Formula	Case	Theory	Remark	Result
the intermediate in the aqueous cleavage of the Si-Si bond of Si(OH)3-SiH3 (a cluster model of silicon) by HF2⁻	4 further explicit waters, etchant at 1 mol/L, associative path; at this point: adduct	B3LYP-D4/C-PCM	-	Si–Si distance to the leaving group 2.354 angstrom; Si-F bond length (entering group) 1.765 angstrom; ∠(new bond, bond to LG) 87 degrees
the gas-phase oxidative addition Ni(PF3)3 + HI → NiHI(PF3)3	-	transition-state theory with Eckart tunneling on r2SCAN-D4//ωB97X-D3(BJ)	the same calculation in ωB97M-V missed its lab check on rates; in ωB97M-V at 300 °C it's limited by collisions, so only an upper bound; overstated, as the saddle lies below the reactants; may be far slower at low pressure	log10 of the high-pressure-limit rate constant (cm³ molecule⁻¹ s⁻¹) at 100 °C -9.6; log10 of the high-pressure-limit rate constant (cm³ molecule⁻¹ s⁻¹) at 200 °C -9.6; log10 of the high-pressure-limit rate constant (cm³ molecule⁻¹ s⁻¹) at 300 °C -9.5; log10 of the high-pressure-limit rate constant (cm³ molecule⁻¹ s⁻¹) at 400 °C -9.5
CH3CNCH on Al/Ir-terminated IrAl(110)	-	rev-vdW-DF2	-	total net Bader charge summed over the adsorbate atoms -0.31 e; work function change upon adsorption at one adsorbate per 1.02 nm² -0.19 eV; highest harmonic vibrational frequency of the adsorbate 3031 cm^-1
amorphous SiO2 with 4.1 OH per 100 Å² of surface	tetrakis(dimethylamido)hafnium adsorbed on a full inhibitor layer of HCOOH (bound by HCOOH + OH* → CHO2* + H2O; 4.1 per nm²), less one molecule per cell,, 1.45 nm² of surface per supercell	HSE06-D3(BJ)//r2SCAN+rVV10	not checked against measurements; one patch of a glass that a learned potential made; the slab has a lower form	adsorption energy of the intact molecule, negative when bound -0.98 eV